{"compound": "TiFe2Co2Au", "space_group": "Imm2", "system": "+2% biaxial strain in the (001) plane, other dimensions held", "method": "CHGNet 0.3.0 (machine-learned potential)", "energy relative to the unstrained cell [meV/atom]": 9.518, "mean in-plane stress, positive in tension [GPa]": 5.537}
{"compound": "ordered Mg0.2Cd0.2Zn0.6S", "space_group": "R3m, No. 160", "system": "+1% equibiaxial strain in (0001)", "method": "PET-OMat-S (machine-learned potential)", "energy relative to the unstrained cell [meV/atom]": 1.564, "mean in-plane stress, positive in tension [GPa]": 1.132}